Relaxed structures from a DFT study of the aqueous cleavage of the Ge-Ge bond of GeH2(GeH3)-GeH3 (a cluster model of germanium) by water; 2 further explicit waters

They can include metastable forms and fragments. Learned potentials proposed many of the starting structures.

The reactants' complex (3 Ge, 14 H and 3 O atoms, singlet), relaxed in B3LYP-D4 in a continuum of water:
20
pbc="F F F"
Ge -0.017 1.724 -0.986
Ge -0.029 -0.595 -1.731
Ge 2.148 -1.661 -1.485
O -1.776 -0.715 1.859
O -2.729 1.886 1.923
O 0.962 -0.476 2.151
H -1.449 2.301 -0.931
H 0.808 2.583 -1.968
H 0.611 1.879 0.414
H -0.433 -0.624 -3.224
H -1.094 -1.411 -0.964
H 3.258 -0.772 -2.082
H 2.483 -1.903 0.003
H 2.183 -3.028 -2.203
H -0.794 -0.671 1.955
H -1.913 -1.061 0.963
H -2.409 2.3 1.107
H -2.381 0.963 1.878
H 1.139 0.387 1.742
H 1.432 -1.105 1.58

The products' complex (3 Ge, 14 H and 3 O atoms, singlet), relaxed in B3LYP-D4 in a continuum of water:
20
pbc="F F F"
Ge -1.785 -0.607 -1.633
Ge -0.37 -2.235 -0.496
Ge 1.329 2.26 -0.631
O -1.604 0.312 2.394
O 1.136 -0.105 2.333
O 1.237 -1.47 -0.014
H -2.368 0.416 -0.641
H -0.967 0.14 -2.702
H -2.948 -1.354 -2.317
H -0.904 -2.719 0.862
H -0.013 -3.44 -1.394
H 1.373 3.623 -1.345
H 2.277 2.286 0.582
H 1.782 1.16 -1.608
H 1.22 -0.58 1.467
H -0.103 1.969 -0.157
H -0.625 0.184 2.372
H 1.59 0.74 2.195
H 1.604 -0.925 -0.728
H -1.861 0.348 1.46

An intermediate (3 Ge, 14 H and 3 O atoms, singlet), relaxed in B3LYP-D4 in a continuum of water:
20
pbc="F F F"
Ge -0.414 1.46 -1.853
Ge -0.767 2.176 0.449
Ge -1.259 -2.36 0.195
O 1.828 -1.532 -0.759
O 2.195 0.123 1.097
O -0.118 0.843 1.582
H -0.848 2.591 -2.806
H 1.078 1.153 -2.077
H -1.245 0.198 -2.142
H -2.24 2.345 0.859
H 0.081 3.38 0.889
H -2.586 -2.168 -0.676
H -1.709 -1.274 1.3
H -1.827 -3.595 1.038
H 1.726 -1.023 -1.581
H 0.905 -1.878 -0.556
H 2.089 -0.581 0.321
H 1.196 0.445 1.349
H -0.663 0.028 1.503
H 2.578 -0.332 1.868

An intermediate (3 Ge, 14 H and 3 O atoms, singlet), relaxed in B3LYP-D4 in a continuum of water:
20
pbc="F F F"
Ge 0.092 0.151 -2.399
Ge 0.588 2.102 -1.032
Ge -2.108 0.243 1.531
O 2.199 -0.608 0.964
O 0.264 -2.467 0.54
O 0.706 1.476 0.772
H 1.26 -0.842 -2.291
H -0.079 0.601 -3.861
H -1.205 -0.498 -1.891
H -0.518 3.155 -0.891
H 1.975 2.736 -1.205
H -2.8 0.138 2.957
H -3.415 0.615 0.709
H -2.159 -1.323 1.208
H 2.819 -0.652 0.22
H 1.543 -1.336 0.804
H -0.579 -2.033 0.784
H 0.315 -3.245 1.117
H -0.242 1.115 1.102
H 1.344 0.671 0.862
